Simulation summary

PtSTe on ZrNBr by r2SCAN+rVV10 with HSE06 band edges (remark: unreliable, as it has next to no gap; this method failed a lab check: barrier for holes) => band offset VBM(ZrNBr) − VBM(PtSTe) -2.06 eV